Calculated properties

Q: What does LAK on r2SCAN geometries give for 3C-SiC (space group F-43m) doped with 3.0×10²¹ cm⁻³ In occupying 6.25% of the C sites (periodic array of neutral dopants, at the undoped r2SCAN lattice, no spin-orbit coupling) (remark: not checked against measurements)?
A: The magnetic moment per dopant is 1 μB, the magnetic moment on In is 0.31 μB and the magnetic moment on In's neighbors is 0.16 μB.

Q: What does B2GP-PLYP-D3(BJ)//ωB97X-D3(BJ) give for gaseous PtI3 (name: platinum triiodide) (remark: not checked against measurements; this method's vertical and adiabatic electronic energies are in an impossible order, so at least one is poor)?
A: The vertical ionization energy is 8.52 eV.

Task: estimate the r2SCAN on r2SCAN+rVV10 geometries result for a surface Si atom (bonded to 4 N, and to O of the adsorbate; 1.6 Å below the adsorbate-free surface's top heavy atom) beside intact adsorbed EtOH on amorphous Si3N4 with 4.3 F and 4.3 NH per nm² (coverage 0.86 per nm²) (remark: one small patch, and a learned potential made the glass; the surface is metastable, as it has a lower form).
Answer: Bader charge of Si (ground state) 3.08 e and Bader charge of Si (with the core hole, counting its charge) 2.92 e

Task: estimate the rev-vdW-DF2 result for Al(CH3)2 adsorbed on Al-terminated Al3Ti(110) precovered with 15.0 F per nm² (1.4 nm² cell) (remark: the surface itself rearranges; the layer has a lower arrangement that the search missed; may include a further rebuilding of the surface).
Answer: Al-C bond length within the adsorbate 1.95 Å and C-H bond length within the adsorbate 1.10 Å